Simulation summary

r2SCAN meta-GGA gives O-doped Au Σ5 (310)[001] symmetric tilt grain boundary (fcc) (1 solute atom per 0.54 nm²) (remark: this method missed its lab check; may depend strongly on the coverage) a segregation energy from an interstitial site in bulk Au (negative if bound) (most stable site) of -0.59 eV.